DFT results

compound	symmetry	system	theory	on-site force constant of Re (softest direction) [eV/Å²]	on-site force constant of Re (intermediate direction) [eV/Å²]	on-site force constant of Re (stiffest direction) [eV/Å²]
4H-SiC	P6$_3$mc	C-site Re (Re$_{\mathrm{C}}$), rhenium shifted off the quasicubic carbon position in the 4H phase, relaxed geometry, net charge +1, 2 unpaired electrons	r2SCAN meta-GGA	14.6	35.3	35.5